Simulation summary

AlGa₃Sb₂As₂(001) (space group P4̄m2) by r2SCAN+rVV10 => surface energy γ 0.93 J/m2
scandium nickel borocarbide(110) (space group I4/mmm), ISPIN = 1 by r2SCAN => surface energy γ 2.09 J/m2
Ta₃BiO₁₀(011) (space group Pmm2) by r2SCAN => surface energy γ 0.65 J/m2
InNaSb₄(210) (space group F222) by r2SCAN+rVV10 (remark: may be polar) => surface energy γ 0.49 J/m2
sulfuryl chloride(010) (space group Fdd2) by r2SCAN+rVV10 => surface energy γ 0.12 J/m2
LiLa3Y3Al3Se14 (space group P1), (11-1) surface by r2SCAN+rVV10 => surface energy γ 0.80 J/m2
CuTaSi(110) (space group P4/nmm) by r2SCAN => surface energy γ 2.01 J/m2
TiRuP (space group P-62m), (10-11) surface by r2SCAN+rVV10 => surface energy γ 2.39 J/m2